Pb3SnS4 [#25] by rev-vdW-DF2 → lattice constant a 4.185 Å, length of lattice vector b 8.370 Å, length of lattice vector c 5.964 Å, density 6.903 g/cm^3, mean nearest-neighbour distance 2.883 Å, shortest Sn nearest-neighbour distance 2.727 Å